[GGA-PBEsol] CaBeGe (P63/mmc): ρ_calc = 3.58 g/cc, density of states at the Fermi energy = 0.26 per eV per atom
[r²SCAN] Cu4Mo5O17 (P-1): ρ_calc = 5.35 g/cc, decomposition energy ΔE_d (compound minus competing phases) = 1 meV/atom, crystal binding energy relative to isolated atoms = 5.26 eV per atom
[r²SCAN] CsSnBi (Cmc21): ρ_calc = 6.16 g/cc, decomposition energy ΔE_d (compound minus competing phases) = -10 meV/atom, crystal binding energy relative to isolated atoms = 2.46 eV per atom
[r2SCAN+rVV10] NaGe2Br5 (C2): ρ_calc = 3.94 g/cc, decomposition energy ΔE_d (compound minus competing phases) = 35 meV/atom, crystal binding energy relative to isolated atoms = 2.91 eV per atom